Calculated properties

compound; system; theory; remark; result
H-covered Si(111) with one adatom bound to each topmost Si; etch step (*Si)GeBr3 + HCl(g) → *SiH + GeBr3Cl(g) (HCl breaking the last Ge-Si back bond), simulation box with 1.15 nm² in-plane area; HSE06-D3(BJ)//r2SCAN+rVV10; its k-points omit Γ, so the gap may be too wide; "calculated thin-slab bandgap (before the etch step, surface states included) 1.85 eV; highest occupied level of the slab relative to the vacuum level before reaction -5.91 eV; slab LUMO energy vs. vacuum before the reaction step -4.06 eV; calculated thin-slab bandgap (transition state, surface states included) 1.31 eV; calculated thin-slab E_gap incl. surface states after reaction and desorption of any volatile product 1.85 eV; slab HOMO energy vs. vacuum after reaction, with any gas-phase product removed -5.27 eV"
(101)-oriented α-cristobalite SiO2 with 4.9 single surface silanol groups per square nanometer; etch step (*O)3SiF + HBr(g) → (*O)2SiBrF + *OH (HBr breaking the Si-O back bond), simulation box with 1.63 nm² in-plane area; HSE06-D3(BJ)//r2SCAN+rVV10; -; "calculated thin-slab bandgap (before the etch step, surface states included) 7.75 eV; highest occupied level of the slab relative to the vacuum level before reaction -9.15 eV; slab LUMO energy vs. vacuum before the reaction step -1.40 eV; calculated thin-slab bandgap (transition state, surface states included) 6.14 eV; calculated thin-slab energy gap with the products still on the surface, taking surface states into account 7.04 eV"
β-Si3N4(0001) (NH2: 6.0 nm⁻², NH: 6.0 nm⁻²); "etch step (*N)2(*NH)SnF + HF(g) → (*N)2SnF2···*NH2 (HF adding across the Sn-N back bond (to *NH); Sn in place of the reacting Si atom), simulation box with 1.50 nm² in-plane area"; HSE06-D3(BJ)//r2SCAN+rVV10; the saddle may be that of another motion; calculated thin-slab bandgap (transition state, surface states included) 4.40 eV